Calculated properties

compound	space group	system	method	remark	electron effective mass [m_e]
C₆H₆In₂Br₂Se₄	P1̄, triclinic	at 1 gigapascals	rVV10	-	0.74
strontium dioxide (SrO₂)	Pnma, orthorhombic	+1.5% equibiaxial strain in (010), other strain components zero	DFT (PBEsol)	doubtful: the k-points may have missed a band edge, or a crossing of bands	1.11
NiSrSO₆	P312, trigonal	-	revTPSS	-	2.78
Cu₂B₂S₃Se	Pc, monoclinic	-	r2SCAN meta-GGA	-	0.43
AlIn₃ScN₅	Imm2, orthorhombic	-	DFT (PBEsol)	-	0.12
AlInPSb	Pmc2₁, orthorhombic	-	r2SCAN meta-GGA	doubtful	0.28
Ga₂Rb₂As₂O	C2/m, monoclinic	-	TASK	-	0.31
ScY₂La₃O₉	P3m1, trigonal	-	BEEF-vdW	doubtful	1.85
ordered Zn₀.₅Mg₀.₅Se	Cm, monoclinic	Cm ordered phase	r2SCAN meta-GGA	-	0.17
C₂H₇N₃S₂	P1̄, triclinic	at 2 gigapascals	r2SCAN+rVV10	-	1.43
AlKSiO₄	I4̄, tetragonal	-	mBEEF	-	0.54
hexagonal dilithium peroxide	P6₃/mmc, hexagonal	-	AM05	-	0.91